Simulation summary

At the LDA (VWN) level, willemite-II silicon nitride (remark: doubtful: it includes the strain energy of another functional's geometry) shows an energy relative to the P63/m phase of 79.28 meV per atom.

According to PET-OMAD-S (machine-learned potential), β-germanium nitride (initial structure: P63) has an energy relative to the P63/m phase of 0.00 meV per atom.